DFT results

## Ru(dmbd)(CO)3 adsorbed on Ru(10-15) precovered with 1.2 dmbd per nm², 1.69 nm² cell, dmbd: 2,3-dimethylbutadiene
optB88-vdW//rev-vdW-DF2 results
remark: the same calculation in rev-vdW-DF2 missed its lab check on clean surfaces; an adsorbed state may be short-lived; it may split as it lands
ΔΔE_ads vs. clean surface (positive = weaker binding): 0.50 eV

## NO adsorbed on Mo(110) precovered with 1.1 PhMe per nm², 1.75 nm² cell
optB88-vdW//rev-vdW-DF2 results
remark: the same calculation in rev-vdW-DF2 missed its lab check on clean surfaces; the clean surface's cell may differ in width
ΔΔE_ads vs. clean surface (positive = weaker binding): -0.05 eV